DFT results

We ran r²SCAN+rVV10 on Sc3AsTe3 [P63/m, #176] and found that its shear modulus G is 26.7 GPa, its Young's modulus is 65.4 GPa, its Poisson's coefficient ν is 0.22, its calculated density is 4.65 g cm⁻³, its bulk modulus is 39.1 GPa and its universal elastic anisotropy index is 0.14.

We ran r2SCAN on LaNiGa2 [R-3m] and found that its number of 4s electrons per gallium atom in filled states is 1.1, its occupied Ga 4s band center relative to the Fermi level is -6.35 eV, its number of 4p electrons per gallium atom in filled states is 2.2 and its occupied Ga 4p band center relative to the Fermi level is -2.62 eV.